- CdZnTe2 (space group Pmn21), +2% biaxial strain in the (001) plane: r2SCAN calculated bandgap energy 1.33 eV
- monoclinic Ir1 Mo1 Se2 Te2 (space group P2/m): PBE D(E) averaged from about 0.2 eV below to about 0.2 eV above EF 0.356 states/eV per atom, spin polarization ratio near the Fermi energy 11.19 %, maximum site-projected spin moment 0.893 Bohr magnetons
- trigonal RhCo₂ intermetallic (space group P3̄m1): vdW-DF-cx formation energy 0.09 eV atom⁻¹
- gallium telluride GaTe, 2D sheet, in-plane strain: -0.5%, biaxial: PBEsol electron effective mass 0.31 m0
- monoclinic Cu2 S2 Se2 W1 (space group P2), +4.5% strain applied along the [010] axis: rev-vdW-DF2 (remark: doubtful) uniaxial stress (tension positive) 3.850 GPa
- monoclinic OsFeNi₆ intermetallic (space group C2/m): MACE-MPA-0 (machine-learned potential) (remark: without LO-TO splitting) top zone-centre optical mode 247 cm⁻¹
- monoclinic Ga1 In7 N1 Sb7 (space group Cm): r2SCAN formation energy -0.11 eV atom⁻¹
- rhombohedral zirconium oxide Zr₃O (space group R3̄c): MACE-MPA-0 (machine-learned potential) formation energy -1.45 eV atom⁻¹
- orthorhombic Ge1 O4 Pb1 (space group Cmmm), constrained to the TiGeO₄ lattice: PBEsol0 calculated direct band gap 3.190 eV
- orthorhombic scandium indium nitride Sc₅InN₆ (space group Cmmm), -1% biaxial strain parallel to (100): r2SCAN electron effective mass 0.30 m0
- L12 Pt₃Fe (space group Pm3̄m): PBEsol (remark: not the ground state) total magnetic moment per atom 1.06 μ_B/atom; vs expt.: Pt3Fe (disordered, Fm-3m): saturation moment per atom = 1 μB (disordered by plastic deformation, 24.9 at.% Fe)
- orthorhombic strontium lead titanium oxide SrPbTi₂O₆ (space group Amm2), -3% biaxial strain parallel to (001): PBE calculated direct band gap 2.317 eV
- orthorhombic As1 Ga1 In1 N1 (space group Pmm2), (100) in-plane biaxial strain of -3%, no out-of-plane cell relaxation: LDA D(E) averaged from about 0.2 eV below to about 0.2 eV above EF 0.196 states/eV per atom, average electron speed at the Fermi level 4.406 10⁵ m/s
- trigonal S1 Te1 W1 (space group P3̄m1): PBE+D3(BJ) (remark: without LO-TO splitting) top zone-centre optical mode 400 cm⁻¹
- MgGePBi (space group R3m), at 8 GPa: revPBE calculated bandgap energy 0.00 eV
- hexagonal manganese telluride MnTe (space group P6₃/mmc), -1.5% biaxial strain parallel to (0001): AM05 total magnetic moment per atom 0.00 μ_B/atom
- cubic calcium aluminum sulfide CaAl₂S₄ (space group Fd3̄m): PBEsol hole effective mass mh* harmonically averaged over directions 1.757 m0, G_Hill 14.90 GPa, Young's modulus (Voigt–Reuss–Hill average) 41.94 GPa, single-crystal elastic constant C11 81.51 GPa, single-crystal elastic constant C12 72.92 GPa
- tetragonal Fe₂CoPd₂ intermetallic (space group I4mm): LDA D(E) averaged from about 0.2 eV below to about 0.2 eV above EF 0.878 states/eV per atom, spin polarization ratio near the Fermi energy -61.59 %, maximum site-projected spin moment 2.864 Bohr magnetons
- cubic C1 N3 Nb4 (space group Pm3̄m): r2SCAN Voigt-Reuss-Hill Poisson ratio ν_VRH 0.287, longitudinal wave speed cL in a polycrystal 8.116 km s⁻¹, speed of sound (shear waves, polycrystal) 4.439 km s⁻¹, Debye characteristic temperature from elastic data 665.7 K
- tetragonal S1 Se1 Te2 Zn4 (space group P4̄2m): LDA lowest optical-branch frequency at the BZ center (negative for an imaginary mode) 50.76 cm⁻¹
- trigonal magnesium zinc oxide MgZn₂O₃ (space group P3m1), at a pressure of 4 GPa: PBE electron effective mass 0.22 m0
- Sb2 Se2 Te1, 2D sheet, in-plane strain: -1.5%, biaxial: HSE06 calculated direct band gap 1.331 eV
- AuIn4 (space group Ccce): PBEsol volume 24.0 Å³/atom
- tetragonal Au5 Br4 F1 (space group I4/mmm): PBEsol D(E) averaged from about 0.2 eV below to about 0.2 eV above EF 0.349 states/eV per atom